DFT results

With DFT-LDA, we obtain for the Pb_Ge defect in trigonal Ga3NiSc3Ge2 [P31m, trigonal] (substitution level 1/6) a density of states within about 0.4 eV of the Fermi level of 0.498 states/eV per atom. Calculations on tetragonal Zn5Zr4Ca [P4/mmm, tetragonal] with OFR2 yield a computed band gap of 0.00 eV. Calculations on the V_Sc⁰ defect in hexagonal Ni2ScSi [P63/mmc, hexagonal] (32-atom host supercell) with DFT (PBEsol) yield a density of states within about 0.4 eV of the Fermi level of 0.562 states/eV per atom. With r²SCAN+SOC, we obtain for the I_Te defect in orthorhombic SnY3Te2 [Immm, orthorhombic] (with 10% iodine) a density of states within about 0.4 eV of the Fermi level of 0.370 states/eV per atom. With DFT (PBEsol), we obtain for the (100) surface of tetragonal sodium tetraiodoaluminate (NaAlI4) [I-4, tetragonal] (thickness t = 17.8 Å) an electron affinity of 2.73 eV. With MS-PBEl, we obtain for hexagonal ordered V2In0.5Al0.5C [P-6m2, hexagonal] a density of states within about 0.4 eV of the Fermi level of 0.605 states/eV per atom. Calculations on the V_Nb⁰ defect in trigonal W3NbS6Se2 [P3m1, trigonal] (48-atom host supercell) with r²SCAN+D3(BJ) yield a mean outward shift of the defect site's first shell of neighbours of 0.040 Å and a largest shift of a host atom of 0.067 Å. Calculations on triclinic ordered Cu2SiTe0.5Se2.5 [P1, triclinic] with DFT-LDA (remark: doubtful: it includes the strain energy of another functional's geometry) yield an energy of mixing from Cu2SiSe3 and Cu2SiTe3 in the Cc structure of 15.03 meV/atom. Calculations on a (001)-oriented orthorhombic RhTaP surface [Pnma, orthorhombic] (thickness t = 10.7 Å) with PET-MAD-S 1.6 (machine-learned potential) yield a surface energy of 2.21 J/m². With DFT (PBEsol), we obtain for monoclinic Zr3Si2Ge [C2/c, monoclinic] a density of states within about 0.4 eV of the Fermi level of 0.348 states/eV per atom and an energy of mixing from ZrSi and ZrGe in the Cmcm structure of 6.433 meV/atom. With EAM (force field), we obtain for monoclinic Ni6PdCo3 [P21/m, monoclinic] a bulk modulus of 170 GPa. With DD-r²SCANH, we obtain for the Cu_i⁰ defect in triclinic CuCa2SrF8 [P-1, triclinic] (36-atom host supercell) (remark: doubtful) a computed widest gap near the Fermi level of 3.844 eV. With DFT (r2SCAN), we obtain for a (0001)-oriented rhombohedral samarium oxyfluoride surface (thickness t = 12.8 Å) a magnetic moment of 1.67 μB per atom. With DFT (PBEsol), we obtain for cubic TcCs2Br6 [Fm-3m, cubic] a formation energy of -1.17 eV per atom. With hybrid DFT (HSE06), we obtain for the (010) surface of TiSnS4 [P21/c] (9.2 Å film) a computed band gap of 1.00 eV. With OFR2, we obtain for the V_La⁰ defect in tetragonal Co2LaBP [I4mm, tetragonal] (25-atom host supercell) a density of states within about 0.4 eV of the Fermi level of 0.590 states/eV per atom. Calculations on the V_Cr⁰ defect in cubic Cr2W [Fd-3m, cubic] (24-atom host supercell, Cr-rich regime) with MACE-MPA-0 (machine-learned potential) yield a formation energy of 2.25 eV. With PBEsol+DMFT, we obtain for orthorhombic AlV3N [Cmcm, orthorhombic] a computed band gap of 0.00 eV. Calculations on orthorhombic Ta3ZrMg5 [Imm2, orthorhombic] with AM05 (remark: doubtful: it includes the strain energy of another functional's geometry) yield a formation energy of 0.17 eV per atom. Calculations on SrCa2Te3 [Immm] with DFT (PBEsol) (remark: without LO-TO splitting) yield a highest zone-center phonon of 181 cm⁻¹. Calculations on a (110)-oriented cubic CoMn3 surface [Fm-3m, cubic] (thickness t = 7.9 Å) with DFT (r2SCAN) yield a work function of 3.89 eV. With PET-OMat-S (machine-learned potential), we obtain for the (100) surface of orthorhombic chromium monoboride (CrB) [Cmcm, orthorhombic] (thickness t = 4.3 Å) a surface energy of 3.97 J/m². Calculations on triclinic OsW2Te4 [P-1, triclinic] with mBEEF (remark: doubtful: it includes the strain energy of another functional's geometry) yield a formation energy of -0.12 eV per atom. With hybrid DFT (HSE06), we obtain for the (10-10) surface of Rh2In2Sn [P-3m1] (3.8 Å film) a computed band gap of 0.00 eV. Calculations on substitutional Zn on the B site (4-fold site) in potassium octahydridotriborate [P21/m, #11] (8.33% Zn doping) with DFT (PBEsol) yield a lattice constant a of 4.987 Å, a lattice constant b of 7.944 Å, a lattice constant c of 5.955 Å, a mean distance from the doped site to its 2 nearest neighbours of 1.595 Å and a change in volume per atom of 3.608 %. With TM, we obtain for orthorhombic ordered Sn1.25Ge0.25Si1.5C [Fmm2, orthorhombic] (remark: doubtful: it includes the strain energy of another functional's geometry) an energy of mixing from Ge3Si3C2 and Sn3Si3C2 in the Pmm2 structure of 24.45 meV/atom. With PBEsol+DMFT, we obtain for the Se_C defect in hexagonal GaAuCr4C2 [P-6m2, hexagonal] (substitution level 1/8) a largest lasting moment of a d shell in the paramagnet of 2.552 μB and a largest instantaneous moment of a d shell of 3.088 μB. With DFT (r2SCAN), we obtain for the V_Fe⁰ defect (site 3 of 4) in rhombohedral Fe17Y2N3 (44-atom host supercell) a mean outward shift of the defect site's first shell of neighbours of 0.022 Å and a largest shift of a host atom of 0.123 Å. With hybrid DFT (HSE06), we obtain for a (101)-oriented tetragonal V3B2 surface [P4/mbm, tetragonal] (thickness t = 5.3 Å) a computed band gap of 0.00 eV. Measurements on bulk V3B2 (P4/mbm) find a band gap of 0 eV (metallic, no gap). Calculations on tetragonal HgCu2SiS4 [I-42m, tetragonal] with MACE-MPA-0 (machine-learned potential) yield a shear modulus (Hill average) of 24.28 GPa, a Young's modulus (Hill average) of 65.26 GPa, an elastic constant C11 of 95.21 GPa, an elastic constant C12 of 65.74 GPa, an elastic constant C13 of 58.75 GPa and an elastic constant C33 of 78.36 GPa. Calculations on the Mn_Rh⁰ defect in tetragonal Al2Co2RhIrMn2 [P-4m2, tetragonal] (32-atom host supercell) with BEEF-vdW (remark: doubtful) yield a density of states within about 0.4 eV of the Fermi level of 0.544 states/eV per atom, a spin polarisation near the Fermi level of 72.79 %, a net spin moment of the cell of 30.11 μB and a largest spin moment on one atom of 3.022 μB. With DFT (r2SCAN), we obtain for a (110)-oriented cubic AlCuPtTi surface [F-43m, cubic] (thickness t = 6.5 Å) a density of states within about 0.2 eV of the Fermi level of 0.672 states/eV per atom.